Simulation summary

the As(0001)/single-layer SnS2 junction was studied in r2SCAN+rVV10, where its unrelaxed separation energy per unit area equals 0.336 J/m^2, its interlayer distance equals 2.91 Å, its WF of the contact equals 4.25 eV and its vacuum level shift on adding the 2D layer equals 0.880 eV.

Within r2SCAN+rVV10, the RuAl(110)/single-layer MoSSe (Se side down) junction is found to have an unrelaxed separation energy per unit area of 1.25 J/m^2, an interlayer distance of 2.51 Å, a WF of the contact of 4.83 eV and a vacuum level shift on adding the 2D layer of 0.396 eV.